DFT results

We ran PBEsol at r2SCAN's lattice on a complex of hydrogen at an interstitial site and a tellurium vacancy defect in zinc-blende cadmium(II) telluride (q = +1, C2v) and found that its mean H–Cd distance over 2 neighbors of the defect H atom in a 64-site cell with one k-point is 1.947 Å.